DFT results

According to ωB97M-V//ωB97X-D3(BJ), gaseous TaH3 (name: tantalum trihydride) (remark: the singlet is spin-contaminated, so the true gap is probably about twice this) has a singlet energy relative to the triplet (without ZPE) of 0.21 eV.
At the PBEsol ΔSCF on r2SCAN+rVV10 geometries level, a Mg atom (in Cl3HfMgO; bonded to O, and to 4 O of the surface) of the adsorbed product of the step Mg-O-H* + HfCl4 → Mg-O-HfCl3* + HCl (earlier: MgCp2 binds at O-H and loses Cp as CpH, then H2O replaces the grafted group's Cp with OH, releasing CpH) on α-cristobalite SiO2(101) with 4.9 single silanols per nm² (coverage 0.61 per nm²) (remark: not checked against measurements; the product may have lower forms) shows a core-level Mg 2p3/2 binding-energy shift (relative to Mg bonded to 10 C in gaseous MgCp2) of -0.20 eV.
At the collision-limit rate theory on ωB97M-V//ωB97X-D3(BJ) level, the ligand-exchange pathway from ZrF4 + AlH(CH3)2 to ZrHF3 + Al(CH3)2F in the gas phase (remark: not checked against measurements; no saddle was found, and the real rate may be far lower; the pair may be trapped as a complex) shows a log₁₀ of the upper-bound fraction of reactive collisions at 100 °C (infinite-pressure limit) of -2.4, a log₁₀ of the upper-bound fraction of reactive collisions at 200 °C (infinite-pressure limit) of -1.7, a log₁₀ of the upper-bound fraction of reactive collisions at 300 °C (infinite-pressure limit) of -1.3 and a log₁₀ of the upper-bound fraction of reactive collisions at 400 °C (infinite-pressure limit) of -1.1.
At the transition-state theory with Eckart tunneling on PBE0-D3(BJ)//ωB97X-D3(BJ) level, the gas-phase oxidative addition Ir(MeCp) + H2O → IrH(MeCp)(OH) (remark: the same calculation in ωB97M-V missed its lab check on rates; needs a change of spin, so may be far slower; overstated, as the saddle lies below the reactants; may be far slower at low pressure; strong spin-orbit coupling is left out) shows a singlet-channel log₁₀[k∞(100 °C)/(cm³ molecule⁻¹ s⁻¹)] of -9.3, a singlet-channel log₁₀[k∞(200 °C)/(cm³ molecule⁻¹ s⁻¹)] of -9.2, a singlet-channel log₁₀[k∞(300 °C)/(cm³ molecule⁻¹ s⁻¹)] of -9.4 and a singlet-channel log₁₀[k∞(400 °C)/(cm³ molecule⁻¹ s⁻¹)] of -9.8.
According to r2SCAN+rVV10, a Hf atom (in Cl3Hf; bonded to 3 Cl, and to 3 O of the surface) of the adsorbed product of the step O-H* + HfCl4 → O-HfCl3* + HCl on hydroxylated α-Al2O3(0001) surface with 15.3 bridging OH groups per nm² (coverage 0.73 per nm²) (remark: the product may have lower forms) has a shortest Hf–Cl bond of 2.40 Å, a max. Hf-Cl bond distance of 2.44 Å, a shortest adsorbate–surface Hf–O distance of 1.98 Å, a longest Hf–O bond length to the surface of 2.25 Å and a z coordinate relative to the highest non-hydrogen atom of the slab without adsorbate of 1.6 Å.
At the B2GP-PLYP-D3(BJ)//ωB97X-D3(BJ) level, dissociative electron capture by gaseous Si(SiH3)Cl2 to give Si(SiH3)Cl + Cl⁻ (remark: not checked against measurements) shows a thermochemical threshold at 0 K of 0.08 eV.
At the transition-state theory with Eckart tunneling on PBE0-D3(BJ)//ωB97X-D3(BJ) level, the gas-phase reaction SiCl3(CH2CH2CH3) + Si(OCH3)(OSiH3)3 → SiCl2(OCH3)(CH2CH2CH3) + SiCl(OSiH3)3 (second reactant: a molecular model of a methoxy group; surface modeled: silica) (remark: not checked against measurements; part of the path wasn't followed, so the barrier may be higher) shows a log10 k at 100 °C (high-pressure limit, k in cm³ molecule⁻¹ s⁻¹) of -32.7, a log10 k at 200 °C (high-pressure limit, k in cm³ molecule⁻¹ s⁻¹) of -29.6, a log10 k at 300 °C (high-pressure limit, k in cm³ molecule⁻¹ s⁻¹) of -27.6 and a log10 k at 400 °C (high-pressure limit, k in cm³ molecule⁻¹ s⁻¹) of -26.1.
According to B2GP-PLYP-D3(BJ)//ωB97X-D3(BJ), the gas-phase dissociative ionization e⁻ + BH2(NMe2) → BH2 + NMe2⁺ + 2 e⁻ (remark: not checked against measurements; a ground state's spin is unsure; the ion is taken intact, though it has a lower isomer) has a thermochemical threshold at 0 K of 14.41 eV.
At the ωB97M-V//ωB97X-D3(BJ) level, the gas-phase dissociation Se(NMe2)2⁻ → Se(NMe2) + NMe2⁻ (remark: not checked against measurements; the ion is at best metastable) shows a dissociation energy (T = 0 K) of 1.24 eV.
At the PBEsol level, interstitial N at the coincidence interface of Si-terminated CoSi2(111) with Ru(0001) (one solute atom per 0.86 nm², matched at 7:13 surface cells, rotated by 5.2°, Ru strained by 2% and 2%) (remark: not checked against measurements; an idealized interface, with no sites tried inside the Ru) shows a segregation energy at the most stable site, relative to an interstitial site in bulk CoSi2 (negative = favourable) of -1.03 eV.
According to HSE06 + Boltzmann transport with a constant mean free path, hexagonal La7Pt3 (#186) (r2SCAN structure) (remark: the same calculation in r2SCAN missed its lab check; the mean Hall coefficient's sign depends on the scattering that is assumed) has an ordinary RH (B ∥ a, B → 0, 295 K) of 7.20 ×10⁻¹⁰ m³/C, a RH (ordinary, B → 0, B ∥ c, T = 295 K, negative if electron-like) of -17.6 ×10⁻¹⁰ m³/C and an ordinary Hall coefficient R0 in the weak-field limit at 295 K, averaged over directions (negative for electron-like carriers) of -1.07 ×10⁻¹⁰ m³/C.
At the r2SCAN+rVV10//rev-vdW-DF2 level, the decomposition CH2C* → CHC* + H* over Ni-terminated δ-Ni2Si(100), indexed with b < a < c (remark: the same calculation in rev-vdW-DF2 missed its lab check) shows an activation energy from the adsorbed reactant of 1.19 eV.
At the rev-vdW-DF2 level, the band of the symmetric N-H stretch of weakly hydrogen-bonded NH2 bonded to Hf and Si (one mode per cell) at the reacting site after the step N-HfCl3* + NH3 → N-HfCl2(NH2)* + HCl (earlier: HfCl4 binds at N-H and loses Cl as HCl) on NH2/NH-terminated β-Si3N4(0001) (6.0 NH2 nm⁻², 6.0 NH nm⁻²) (1.5 nm² cell) (remark: not checked against measurements; the product may have lower forms) shows an infrared intensity per cell for polarization perpendicular to the surface of 0.7 km/mol.
At the HSE06 on HSE06+D3(BJ) geometries level, an S atom (bonded to 3 Mo at 2.39 Å; 1.5 Å into the monolayer MoS2 from the interface) in a stack of 1L MoS2 covered by amorphous SiO2 (remark: one small model of the interface) shows an IAO-derived net atomic charge q(S) in the ground state of -0.21 e.
According to ωB97X-D3(BJ), gaseous MoBr2(CO) (name: dibromo(carbonyl)molybdenum) has a Hirshfeld charge of the molybdenum atom of 0.47 e, a Hirshfeld charge q(Br) per atom of -0.26 e, a carbonyl ligand Hirshfeld charge q(CO) of 0.06 e, a Hirshfeld ρs(Mo) of 3.24, an unpaired spin population on each bromine from Hirshfeld analysis of 0.18 and an unpaired spin population on the carbon monoxide ligand from Hirshfeld analysis of 0.40.
According to ωB97X-D3(BJ), the gas-phase reaction of TiBr4 with (CH3)2NNH2 to form Ti(CH3N(CH3)NH)Br3 by proton transfer and HBr elimination has a d(Ti-Br) for the reacting bond of reactant 1 of 2.30 Å, a Mayer bond order (MBO) of the reactive Ti–Br bond in the first reactant of 1.24, a Hirshfeld charge of Ti in the first reactant of 0.30 e, a reacting H-N bond distance in reactant 2 of 1.01 Å and a Mayer bond order (MBO) of the reactive H–N bond in the second reactant of 0.99.
According to optB88-vdW//r2SCAN+rVV10, the reaction SiMe(NMe2)3 → SiMe(NMe2)2* + NMe2* (SiMe(NMe2)3 = tris(dimethylamino)(methyl)silane) on bare TiN(100) (1.16 nm² cell) (remark: not checked against measurements) has a reaction energy from the separated reactants to the adsorbed products of -1.16 eV.
According to r2SCAN+rVV10, monoclinic (P21/c) Hf0.5Zr0.5O2 with Ge on 6.25% of the cation sites (clamped to the polar phase's (111) plane at -1% biaxial strain, in its own lowest orientation, one quasi-random Hf15Zr15Ge2O64 cell) (remark: the monoclinic phase is strongly distorted) has a mean net Bader charge of Ge of 2.52 e, a mean net Bader charge of Hf of 2.73 e, a mean net Bader charge of Zr of 2.69 e and a mean net Bader charge of O of -1.35 e.
At the optB88-vdW//rev-vdW-DF2 level, the reaction CH3C(CH)C(CH2)CH2* → CH3C(C)C(CH2)CH2* + H* on Al-terminated RuAl(100) (remark: not checked against measurements) shows a ΔE_rxn (species adsorbed separately) of 0.98 eV.
At the HSE06 level, Co on Hf's site in monoclinic HfO2 (P21/c) (net spin 4 μB at charge +1 and 5 μB at charge 0, in a metastable form at charge +1) (remark: the same atoms are lower as another defect; may be a broken-symmetry spin state; the host also self-traps holes; such energies were too low in their lab check) shows a vertical optical transition energy for hole ionization at q = +1 of 1.52 eV.
According to rev-vdW-DF2 on r2SCAN+rVV10 geometries, one Br atom on a free-standing trigonal prismatic (1H) WS2 monolayer with one top-plane S atom removed (remark: barely checked against measurements) has an Eb (most stable site, vs. free atom, positive when bound) of 2.31 eV and an energy relative to ½ Br2 (at its deepest site) of -1.07 eV.
According to HSE06, CuS2 (Pa-3) (r2SCAN structure) has a ⟨vF⟩ of 6.22 ×10⁵ m/s.
According to HSE06 on r2SCAN+rVV10 geometries, Al-doped antipolar orthorhombic Pbca ZrO2 with 6.25% Al on the cation sites and 1.56% charge-compensating O vacancies on the O sites (stress-free, one quasi-random Zr30Al2O63 cell) (remark: not checked against measurements) has a relative energy (polar Pca2_1 phase = 0) of 15.7 meV per formula unit.
At the HSE06 on r2SCAN+rVV10 geometries level, charge-compensated B-doped tetragonal Hf0.5Zr0.5O2 (P42/nmc) with B on 12.5% of cation sites and vacancies on 3.12% of O sites (stress-free, one quasi-random Hf14Zr14B4O62 cell) (remark: the same calculation in r2SCAN+rVV10 missed its lab check; the tetragonal cell is distorted, and is tetragonal only on average) shows a relative energy (polar Pca2_1 phase = 0) of 90.5 meV per formula unit.
At the CCSD(T)//ωB97X-D3(BJ) level, gas-phase CFBrI2 fragmenting into CBrI2 and atomic fluorine (remark: not checked against measurements) shows a bond strength (BDE, 0 K) of 4.24 eV.
At the RPBE//rev-vdW-DF2 level, the reaction CoCp(CO)2* → Co(CO)2* + (Cp)* on Co/Si-terminated CoSi2(110) (remark: this method puts whole depositions too far uphill) shows a ΔE_rxn (species adsorbed separately) of -0.66 eV.
According to ωB97M-V//ωB97X-D3(BJ), dissociative electron capture by gaseous OsF3 to give OsF2 + F⁻ (remark: not checked against measurements) has a thermochemical threshold at 0 K of 0.46 eV.
According to RPBE + transition-state theory with r2SCAN vibrations, Al_Au–V_Au defect complex in monoclinic AuAl (#11) (cell with β = 92°) (remark: the same calculation in r2SCAN missed its lab check on diffusion in compounds; a lower path may exist; the path runs obliquely to this direction) has a log₁₀(D_def/(cm² s⁻¹)) at 300 °C across (001) of -11.3.
According to LAK + Landauer transport, the bcc Mo(110) / Ti-terminated C49 TiSi2(010) junction (listed from the bottom up, matched at 9:5 surface cells, strained by up to 1.5%, close-packed rows parallel) (remark: the same calculation in r2SCAN missed its lab check on sharp joins of pure metals; an idealized interface; may not be converged) has an AR of 8.10 fΩ m², a R̄ (incident from bottom Mo) of 91.7 %, a mean interface reflection probability for electrons from the upper TiSi2 of 57.6 % and a Landauer conductance per unit cross-sectional area of 0.09213 ×10¹⁵ S/m².
At the HSE06 on r2SCAN geometries level, an In atom (neighbours O at 2.11, 2.17, 2.19, 2.19, 2.22 and 2.23 Å; nearest metal Ga at 3.02 Å; 3.42 Å from the defect) at interstitial H (charge 0; as H on metal; nearest metals Ga at 1.9 Å, Zn at 2.6 Å, Ga at 2.7 Å, Ga at 2.8 Å and In at 2.9 Å) in amorphous In-Ga-Zn oxide (In:Ga:Zn = 2:1:1) (remark: a learned potential made the glass; this method's Ga and In couplings were 30 to 70% too small in two measured radicals; the isotropic part lacks core polarization; this form is never the stable one in HSE06) shows a Fermi contact term for ¹¹⁵In of -33.4 MHz, a ¹¹⁵In hyperfine interaction along the principal axis of weakest coupling of -32.6 MHz, a principal value of A(¹¹⁵In) with the second-largest magnitude of -33.2 MHz and an A_max(¹¹⁵In) (hyperfine principal value of largest magnitude) of -34.4 MHz.
According to PBEsol (partly with r2SCAN force constants) + T-matrix and Boltzmann transport, a Ti_{Ge} center in diamond-cubic germanium (#227) (neutral, 1e20 defects/cm³) (remark: the same calculation in r2SCAN missed its lab check; from a small supercell, whose images affect the defect strongly; the host's gap nearly or wholly closes in this functional) has a mean phonon scattering rate at 0.5 THz due solely to defect-induced IFC changes of 0.27 ns⁻¹, a mean phonon scattering rate at 1 THz due solely to defect-induced IFC changes of 6.9 ns⁻¹, a mean phonon scattering rate at 1.5 THz due solely to defect-induced IFC changes of 170 ns⁻¹, a mean phonon scattering rate at 2 THz due solely to defect-induced IFC changes of 120 ns⁻¹, a mean phonon scattering rate at 3 THz due solely to defect-induced IFC changes of 69 ns⁻¹ and a mean phonon scattering rate at 4 THz due solely to defect-induced IFC changes of 7.2 ns⁻¹.
According to r2SCAN+SOC + Boltzmann transport with a constant mean free path, hexagonal La10Si8O3 (#191) (r2SCAN structure) (remark: the same calculation in r2SCAN missed its lab check) has an ordinary RH (B ∥ a, B → 0, 295 K) of 1.41 ×10⁻¹⁰ m³/C, a RH (ordinary, B → 0, B ∥ c, T = 295 K, negative if electron-like) of -6.13 ×10⁻¹⁰ m³/C and an ordinary Hall coefficient R0 in the weak-field limit at 295 K, averaged over directions (negative for electron-like carriers) of -1.11 ×10⁻¹⁰ m³/C.